1. Ti4AlN3 (P63/mmc), -1.6% biaxial strain in the (0001) plane: GFN1-xTB (tight binding) ΔE vs. the undeformed cell 6.205 meV/atom, half-trace of the in-plane stress tensor (compression negative) -6.319 GPa
2. WMoSe4 (P-6m2), -1.6% biaxial strain in the (0001) plane: PET-OMat-S+D3(BJ) (machine-learned potential) ΔE vs. the undeformed cell 7.043 meV/atom, half-trace of the in-plane stress tensor (compression negative) -3.622 GPa
3. AlGa3As4 (Pm), biaxially strained by -2% in the (001) plane: GFN1-xTB (tight binding) ΔE vs. the undeformed cell 8.038 meV/atom, half-trace of the in-plane stress tensor (compression negative) -2.862 GPa
4. Ga2InPAs2 (P3m1), uniaxially strained by +2% along [11-20]: DFT (LDA) ΔE vs. the undeformed cell 2.686 meV/atom, uniaxial stress σ (positive in tension) 1.862 GPa
5. Tl2PbGeTe2, 2D sheet, -2.4% uniaxial strain along the shortest lattice vector: DFT-PBEsol ΔE vs. the undeformed cell 2.762 meV/atom, uniaxial membrane stress (negative in compression) -1.274 N/m
6. GaSc3N4 (P4/mmm), +2.4% [100]/[001] shear strain: DFT-PBEsol ΔE vs. the undeformed cell 3.080 meV/atom, shear stress σ_s 3.805 GPa
7. GeSi2N4 (P2_1/m), biaxially strained by +1% in the (100) plane, cell otherwise fixed: GFN1-xTB (tight binding) ΔE vs. the undeformed cell 2.911 meV/atom, half-trace of the in-plane stress tensor (compression negative) 3.914 GPa
8. monoclinic copper(II) fluoride, uniaxially strained by -1.5% along [001]: MACE-MPA-0 (machine-learned potential) (remark: not the ground state) ΔE vs. the undeformed cell 0.650 meV/atom, uniaxial stress σ (positive in tension) -1.140 GPa
9. HfTiC2 (Pmmn), +2.25% biaxial strain in the (010) plane, other dimensions held: SevenNet-l3i5 (machine-learned potential) ΔE vs. the undeformed cell 20.89 meV/atom, half-trace of the in-plane stress tensor (compression negative) 12.25 GPa
10. SnHfS4 (Imma), biaxially strained by -2.25% in the (010) plane: DFT-PBE ΔE vs. the undeformed cell 6.989 meV/atom, half-trace of the in-plane stress tensor (compression negative) -2.071 GPa
11. Ni4GeSi3 (Pm), +1.2% biaxial strain in the (010) plane: SevenNet-l3i5 (machine-learned potential) ΔE vs. the undeformed cell 1.084 meV/atom, half-trace of the in-plane stress tensor (compression negative) 1.127 GPa
12. SnF2 (P41212), +0.8% uniaxial strain along [100]: WC (remark: doubtful: it includes the strain energy of another functional's geometry) ΔE vs. the undeformed cell 0.724 meV/atom